{"compound": "rutile tin dioxide", "system": "C_{i} defect, each chemical potential set to the energy per atom of the pure element", "method": "rev-vdW-DF2 with HSE06 band edges", "remark": "a lower state may be missing; an unsure finite-size correction; not checked against measurements", "formation energy with the Fermi level at midgap [eV]": 0.49, "most stable charge state with the Fermi level at midgap [e]": 4}
{"compound": "monoclinic WO3 (tungsten trioxide)", "space_group": "P2_1/c, #14", "system": "As_{i} defect, each chemical potential set to the energy per atom of the pure element", "method": "r²SCAN with HSE06 band edges", "remark": "a lower state may be missing; not checked against measurements", "formation energy with the Fermi level at midgap [eV]": -2.67, "most stable charge state with the Fermi level at midgap [e]": 3}